Compound & Symmetry & System & Theory & Remark & Result \\
\hline
amorphous InGaZnO4 with 6.9 OH groups/nm² & - & surface Ga atom (bonded to 4 O; 4.7 Å below the adsorbate-free surface's top heavy atom) beside the adsorbed product of the step O-H* + O-AlMeCl* → (O)2AlCl* + CH4 (earlier: AlMe2Cl monomer binds at O-H and loses Me as CH4), coverage 0.86 × 10¹⁴ cm⁻² & r²SCAN ΔSCF on r²SCAN+rVV10 geometries & its lab check passed, but had no case like this; one small patch, and a learned potential made the glass; the surface is metastable, as it has a lower form; its calibration, in a metal, may not carry over; the product may have lower forms & Ga 2p3/2 binding energy (referenced to the vacuum level of the adsorbate-free surface, calibrated to one measured line) 1121.51 eV \\
hafnium oxide & Pca2_1, No. 29 & Y_Hf-Ti_Hf, 0 charge state, S = 1/2, symmetry close to C1 & r²SCAN on HSE06 geometries & a lower, rearranged state exists; the electron may be partly the host's own & spin population summed over all Hf atoms -0.02 electrons; spin population summed over all O atoms 1.05 electrons; spin population summed over all Ti atoms -0.03 electrons; spin population summed over all Y atoms 0.00 electrons \\
Mo(110)/bcc-Ta(110) (coincidence interface, interfacial solute: Bi) & - & A = 0.63 nm² per solute, coincidence lattice of 9:8 surface meshes, azimuthal rotation 19.5°, Ta strained by 1.1% and 1.1% & RPBE & the same calculation in r2SCAN missed its lab check; an idealized interface, with no sites tried inside the Ta; an atom of the conductor has entered the other material & change in ideal work of separation per segregant atom, Rice-Wang thermodynamic model, segregant on the Mo fracture surface (negative if embrittling) -4.81 eV \\
CaMgSi2O6 (amorphous) & - & reaction Mg-O + HF → Mg-F + H-O of one molecule with one Mg-O bond, one representative 1.92 Å Mg–O bond, attacked Mg bonded to 4 O, leaving O bonded to 1 Si, 1 Mg and 1 Ca at 128° and 133° to the bond & r²SCAN+rVV10 & this method missed its lab check on reaction energies; a learned potential made the glass; other bonds change too; the search is unsure in glasses with a metal; the molecule falls apart with no barrier; the attacked bond doesn't fully break & ΔrG at 25 °C and gas partial pressures of 1 bar each 0.08 eV; ΔrG at 400 °C and gas partial pressures of 1 bar each 0.68 eV; ΔrG at 900 °C and gas partial pressures of 1 bar each 1.45 eV \\
reaction Rh(MeCp)(chd)* → Rh(chd)* + (MeCp)* on Rh(211) precovered with 11.2 H per nm² & - & 1.78 nm² cell, chd: 1,3-cyclohexadiene & rev-vdW-DF2 & this method missed its lab check on clean surfaces' barriers & transition-state energy referenced to the vapor-phase reactant -2.13 eV \\
Al(CH3CH(CH2)CH3)3(ad) + RuCl2(CO)3(ad) → Al(CH3CH(CH2)CH3)3Cl(ad) + RuCl(CO)3(ad) on RuAl(110) (Al/Ru-terminated) & - & - & r²SCAN+rVV10//rev-vdW-DF2 & this method puts whole depositions too far uphill; the slab's lower magnetic state isn't used & reaction energy E_rxn, non-interacting separate adsorbates 0.22 eV \\
(101) face of α-cristobalite (SiO2) bearing 4.9 single silanols (≡Si–OH) per square nanometre & - & reaction Sn-O-H* + InMe3 → Sn-O-InMe2* + CH4 (next cycle's ligand exchange; following O-H* + SnCl4 → O-SnCl3* + HCl and then O-SnCl3* + H2O → O-SnCl2(OH)* + HCl and then O-SnCl2(OH)* + H2O → O-SnCl(OH)2* + HCl and then O-SnCl(OH)2* + H2O → O-Sn(OH)3* + HCl; the grafted Sn is bonded to one O and one OH of the surface), calculated in a cell of 1.63 square nanometers & rev-vdW-DF2//r²SCAN+rVV10 & not checked against measurements; other bonds change too; the starting surface has a lower form & reaction energy with reactants and products at infinite separation -1.70 eV; pre-desorption reaction energy E_rxn (vs. separated reactants) -1.79 eV; energy cost of releasing the product molecule from the surface into the gas phase 0.09 eV \\
hydroxylated α-Al2O3(0001), with 15.3 bridging OH per nm² & - & C atom (bonded to 3 C; 3.0 Å above the adsorbate-free surface's top heavy atom) of intact adsorbed Mg(EtCp)2, coverage 0.73 per nm² & r²SCAN on r²SCAN+rVV10 geometries & partly dissociated, with a bond stretched by over 18% & Q_Bader of C (ground state) -0.11 e; Bader charge on C in the core-hole state, including the charge of the hole -1.22 e; number of electrons gained by the adsorbate on core-hole formation from Bader analysis, which overestimates the charge transfer 0.12 \\
amorphous Ga-Zn oxide (Ga:Zn = 5:1) & - & 11 O atoms (those within 4 Å of the defect) at an O vacancy (charge 0; the missing O was bonded to 3 Ga; nearest metals Ga at 1.4 Å, Ga at 1.6 Å, Ga at 2.0 Å, Ga at 2.8 Å and Zn at 3.1 Å) & r²SCAN & not checked against measurements; a learned potential made the glass & mean initial-state O 1s core-level shift (CLS) in binding energy vs. the same atoms without the defect 0.04 eV \\
gas-phase ligand exchange Rh(Me-amd)(CO)2 + GeH4 → RhH(CO)2 + GeH3N(C(CH3)(NCH3))(CH3) & - & Me-amd: N,N'-dimethylacetamidinate & ωB97X-D3(BJ) & - & ΔSr(T = 298 K, P = 1 bar) 47.8 J/(mol K); ΔZPE of reaction -0.3 kJ mol⁻¹ \\
vanadium disilicide & P6_222, No. 180 & C40-type structure, tensile axis [2-1-10], uniaxial stress state & r²SCAN & run without spin, though a magnetic state lies lower at the highest stress & minimum acoustic wave modulus ρv_min² (15% strain in tension) 39.7 GPa \\
germanium & Fd-3m, No. 227 & Ti_i at the Lomer dislocation, Burgers vector 1/2⟨110⟩, line along ⟨110⟩, glide plane (001), core structure: 5/7 ring, one defect per 16.1 Å of line & r²SCAN & this method missed its lab check in Si; may be much too strong, as the cell's other dislocations add to the shear; the clean dislocation would itself be charged; the crystal between the cell's cores is strongly sheared & defect–dislocation binding energy (>0 attractive), Fermi level 12% up the band gap, core charge +1, bulk charge +2 0.73 eV \\
divanadium nitride & P-31m, No. 162 & cadmium diffusing by the vacancy mechanism, on the V sublattice, in a pair with one V vacancy & RPBE on r²SCAN geometries & the same calculation in r2SCAN missed its lab check & activation energy for diffusion with a frozen-in vacancy concentration 2.18 eV \\
the reaction N2H4* → 2 NH2* on Mo(321) precovered with 9.0 CO per nm² & - & 1.11 nm² cell & harmonic transition-state theory on r²SCAN+rVV10//rev-vdW-DF2 & the same calculation in rev-vdW-DF2 missed its lab check on clean surfaces' barriers; the layer rearranges into a lower form than its reference; the layer has a lower arrangement that the search missed; counts from the reactant's rearranged layer; the search may have missed a lower arrangement of the layer & lg(k_fwd/s⁻¹) at 200 °C 8.8; lg(k_fwd/s⁻¹) at 300 °C 9.7; lg(k_fwd/s⁻¹) at 400 °C 10.3 \\
amorphous 2:1:2 indium-gallium-zinc oxide & - & Ga atom (bonded to 5 O; 2.95 Å from the defect) at interstitial H (charge -1; as a hydroxyl; nearest metals In at 2.7 Å, Zn at 2.7 Å, Zn at 2.7 Å, Ga at 2.9 Å and Zn at 3.0 Å) & HSE06 on r²SCAN geometries & such values missed their lab check; a learned potential made the glass; metals trap two of the electrons, and in HSE06 such forms are almost never as stable as charge +1; includes a lasting rearrangement of the glass & C_Q (e²qQ/h) of ⁷¹Ga -16.7 MHz \\
Al(acac)(CH3)2(ads) → Al(acac)(CH3)(ads) + CH3(ads) on Cu(111) & - & acac: acetylacetonate & optB88-vdW//rev-vdW-DF2 & the same calculation in rev-vdW-DF2 missed its lab check & activation barrier relative to the adsorbed reactant 0.69 eV; transition-state energy referenced to the vapor-phase reactant -0.21 eV \\
Hf–N bond scission by H3PO4(aq) in the HfF3-NHHf(OH)3 cluster model of an oxidized Hf nitride surface & - & 3 added explicit waters, c(etchant) = 1 mol/L, via initial addition of the new group to the metal & ωB97M-V/SMD//B3LYP-D4 & this method missed its lab check; includes the metal's uptake of water; the metal may hold too few waters; forms with a further bridge, which can be much lower, were left out & Eel(reactant complex) − Eel(separated reactants) -279.2 kJ mol⁻¹; electronic energy of the first transition state (Hf-O bond formation) relative to the separated reactants -263.1 kJ mol⁻¹; electronic energy of the intermediate (bond intact, new non-water ligand on the metal) relative to separated reactants -339.1 kJ mol⁻¹; electronic energy of the second transition state (Hf–N bond breaking) with respect to the isolated reactants -261.1 kJ mol⁻¹; electronic energy of the exit-channel complex relative to the separated-reactant asymptote -367.3 kJ mol⁻¹ \\
reaction AlCpI* → Al(Cp)* + I* on Al-terminated Ni2Al3(10-11) & - & - & harmonic transition-state theory on r²SCAN+rVV10//rev-vdW-DF2 & the same calculation in rev-vdW-DF2 missed its lab check on barriers & lg(k_fwd/s⁻¹) at 200 °C 11.3; lg(k_fwd/s⁻¹) at 300 °C 11.5; lg(k_fwd/s⁻¹) at 400 °C 11.6; log10(k_rev/s⁻¹) at 300 °C, per site at unit coverages 8.3 \\
gallium zinc oxide (amorphous, 1 Ga per 1 Zn) & - & O atom (neighbours Ga at 1.92 Å (which has 4 O), Ga at 1.92 Å (4 O), Zn at 2.04 Å (5 O), Zn at 2.08 Å (4 O)), defect-free quenched configuration #3 & r²SCAN & not checked against measurements; a learned potential made the glass & O 1s BE shift (initial state only) vs. mean O BE of the defect-free film 0.51 eV \\
hexagonal lanthanum oxide & P-3m1, No. 164 & Ge_La-Al_La, global-minimum configuration found for each charge state & DD-r²SCAN & depends on the cell's size; its two charges lie on unlike sites or axes; not checked against measurements & d(ET − EV)/dp, -1/-3 level 56 meV/GPa; pressure coefficient of the (-1/-3) transition level relative to the conduction band, as depth below the CBM -53 meV/GPa \\
HfSiO4 (amorphous) & - & reaction Si-O + HBr → Si-Br + H-O of one molecule with one Si-O bond, at one Si–O bond, 1.61 Å long, picked to give a low transition state, the attacked Si bound to 4 O and the leaving O bound to 1 Si and 1 Hf at 109° to the bond, with the molecule beside it prior to reaction & r²SCAN+rVV10 & a learned potential made the glass; other bonds change too; the molecule is no longer intact at the start & Si–O distance (attacked atom to leaving atom) 1.67 Å; interatomic distance from the attacked Si center to the Br of the reacting molecule 3.55 Å; distance between the Br of the molecule and the transferred H 1.88 Å; distance between the leaving-group oxygen and the transferring hydrogen 1.02 Å \\
a-Ga2O3 & - & O atom (neighbours Ga at 1.81 Å (which has 4 O), Ga at 1.89 Å (5 O), Ga at 1.94 Å (5 O)), defect-free, melt-quenched sample 5, broadened by 1 eV, energy scale aligned to the experimental peak of ZnO & r²SCAN with a full core hole & not checked against measurements; a learned potential made the glass & O K-edge absorption cross section at the 1st of 4 peaks 0.91 Mb; O K-edge XAS peak cross-section (peak 2 of 4) 0.82 Mb; O K-edge NEXAFS cross section at the 3rd of 4 maxima 0.74 Mb; σ_peak (O K-edge, peak 4 of 4) 0.48 Mb \\
Ge-Ge bond oxidation of GeH(GeH3)2-GeH3 (germanium cluster model) by peracetic acid with HF in aqueous solution & - & 1 mol dm⁻³ preassociated etchant, 3 further water molecules treated explicitly, oxidation in one elementary step & ωB97M-V/SMD//B3LYP-D4 & this method missed its lab check & ΔGRC relative to isolated reactants (T = 25 °C) 15.7 kJ mol⁻¹; G(product complex) − G(separated reactants) at 25 °C -329.8 kJ mol⁻¹ \\
gallium phosphide & F-43m, No. 216 & struck Ga lattice atom, 4-fold coordinated by P, 144 atoms in the cell, 0 K, knock-on direction ≈3° from [-1-1-1] and 68° from an outward bond vector, P atom 4.0 Å ahead and 2.1 Å off that line, one run with recoil energy 9.95 eV & RPBE on r²SCAN geometries & not checked against measurements & stored defect energy after relaxation 5.65 eV \\